Simulation summary

r2SCAN run on Hf3ZrC4 [R-3m] finished: shear modulus μ = 189 GPa, E = 449 GPa